Calculated properties

Formula, Case, Theory, Remark, Result
aqueous-phase Si–N bond cleavage by H2O in the silicon nitride model cluster Si(NH2)2F-N(SiH3)2, "microsolvated by 3 additional waters, in pure water, associative channel", LC-ωPBE-D3(BJ)/SMD//B3LYP-D4, "this method missed its lab check; probably overstates the barrier, as another protonated group would leave first; ωB97M-V's Si-N barriers are far below those from measured etch rates", "Gibbs energy barrier at 25 °C (largest rise from the reactants or any minimum reached first) 69.4 kJ/mol; log10 of the Eyring rate per bond in s⁻¹ (25 °C, in pure water) 0.6"
aqueous cleavage of the Ge-O bond of Ge(OH)3-OSi(OH)3 (a cluster model of SiGe's oxide) by H2O2 (keeping its O-O bond), "3 extra explicit H2O, [etchant] = 1 M, associative pathway", PBE0-D3(BJ)/SMD//B3LYP-D4, this method missed its lab check, "Gibbs energy barrier at 25 °C (largest rise from the reactants or any minimum reached first) 53.6 kJ/mol; log10 of the Eyring rate per bond in s⁻¹ (25 °C, 1 mol/L of etchant) 3.4"